First-principles data

compound & symmetry & system & method & remark & result & experiment \\
\hline
AuCu5Sn4Bi2 & Cm & -2.25% biaxial strain in the (001) plane & PBEsol & doubtful & energy relative to the unstrained cell 10.42 meV/atom & - \\
cubic BaTiO$_3$ & - & - & B3LYP & - & calculated smallest direct gap 3.465 eV & band gap = 3.41 eV (thermal gap from high-temperature equilibrium conductivity (above 600 C), conductivity minimum vs PO2) \\
Sb$_2$S$_2$Te & I4/mmm & under 2 GPa pressure & PBE+D3(BJ) & - & calculated band gap 0.0 eV & - \\
iron titanium sulfide (FeTi$_2$S$_4$) & C2/m & +1% biaxial strain parallel to (001) & LDA & doubtful: the average over energy may be far from the value at the Fermi level itself, and can even change the other way & density of states within about 0.2 eV of the Fermi level 0.528 states/eV per atom & - \\